Computed values

According to r2SCAN+rVV10, Cs4CuO3 (Immm) has a net magnetization of 0.00 μB per atom.